Formula, Symmetry, System, Theory, Remark, Result, expt.
Rb2Ag2ZrSe4, C222, at 2 GPa, DFT (PBEsol), -, onset of strong absorption (10 per μm) 2.504 eV; reflectance at 589 nm 26.32 %; refractive index at 589 nm 3.100; extinction coefficient at 589 nm 0.136; refractive index at 193 nm 2.143; extinction coefficient at 193 nm 1.409, -
monoclinic zirconium selenide (ZrSe₃), P2₁/m, "(001) biaxial strain, ε = +3%", r2SCAN+D3(BJ), -, onset of strong absorption (10 per μm) 1.918 eV; reflectance at 589 nm 31.67 %; refractive index at 589 nm 3.441; refractive index at 193 nm 1.469; extinction coefficient at 193 nm 2.133, -
orthorhombic tin oxide (SnO), Pca2₁, uniaxially strained by -1.5% along [100], DSH, -, onset of strong absorption (10 per μm) 3.515 eV; reflectance at 589 nm 19.77 %; refractive index at 589 nm 2.601; extinction coefficient at 589 nm 0.000; refractive index at 193 nm 1.708; extinction coefficient at 193 nm 1.304, unstrained SnO (P4/nmm): refractive index = 2.78 (at 589 nm)
Mg7MnO8, P4/mmm, -0.5% uniaxial strain along [110], DFT (r2SCAN), -, onset of strong absorption (10 per μm) 5.731 eV; reflectance at 589 nm 7.861 %; refractive index at 589 nm 1.779; extinction coefficient at 589 nm 0.000; refractive index at 193 nm 2.069; extinction coefficient at 193 nm 0.291, -
tetragonal CuNa₂PS₄, I-42m, -, SOGGA11, -, onset of strong absorption (10 per μm) 1.970 eV; reflectance at 589 nm 22.35 %; refractive index at 589 nm 2.605; extinction coefficient at 589 nm 0.650; refractive index at 193 nm 2.152; extinction coefficient at 193 nm 1.038, -
orthorhombic N, Immm, -, r2SCAN+D3(BJ), -, onset of strong absorption (10 per μm) 8.521 eV; reflectance at 589 nm 2.996 %; refractive index at 589 nm 1.419; extinction coefficient at 589 nm 0.000; refractive index at 193 nm 1.562; extinction coefficient at 193 nm 0.000, N2 (solid): refractive index = 1.22 (4 K)
monoclinic Sb₂STe₂, P2/m, uniaxially strained by -1% along [010], rev-vdW-DF2, -, onset of strong absorption (10 per μm) 0.790 eV; reflectance at 589 nm 70.44 %; refractive index at 589 nm 4.218; extinction coefficient at 589 nm 5.463; refractive index at 193 nm 1.297; extinction coefficient at 193 nm 1.430, -
orthorhombic silver mercury sulfide (AgHgS), Ima2, -, r2SCAN+D3(BJ), -, onset of strong absorption (10 per μm) 1.913 eV; reflectance at 589 nm 36.82 %; refractive index at 589 nm 3.897; extinction coefficient at 589 nm 0.833; refractive index at 193 nm 1.522; extinction coefficient at 193 nm 1.736, -
rhombohedral barium bismuth tantalum oxide (Ba₂BiTaO₆), R-3, at 4 gigapascals, DD-RSH-CAM, -, onset of strong absorption (10 per μm) 4.661 eV; reflectance at 589 nm 13.90 %; refractive index at 589 nm 2.189; extinction coefficient at 589 nm 0.000; refractive index at 193 nm 3.046; extinction coefficient at 193 nm 0.906, -
tetragonal Ge₅S₂SeTe₂, I4mm, -, LAK, doubtful, onset of strong absorption (10 per μm) 0.947 eV, -
AuGaS2, I-42d, -, DFT (r2SCAN), -, onset of strong absorption (10 per μm) 2.160 eV; reflectance at 589 nm 28.08 %; refractive index at 193 nm 2.466, -
tetragonal ordered Si₀.₅Ge₀.₅, P-4m2, -, hybrid DFT (HSE06), -, onset of strong absorption (10 per μm) 2.775 eV; reflectance at 589 nm 34.06 %; refractive index at 589 nm 3.803; extinction coefficient at 589 nm 0.026; refractive index at 193 nm 1.121; extinction coefficient at 193 nm 3.003, -